At the DFT (r2SCAN) level, Ag3AsSe3 [R3c] (+1.5% biaxial strain in the (0001) plane) (remark: doubtful) shows an electron effective mass of 0.41 electron masses.
According to DFT (r2SCAN), indium oxide [C2/m] has a hole mass (harmonic mean over directions) of 1.223 m_e.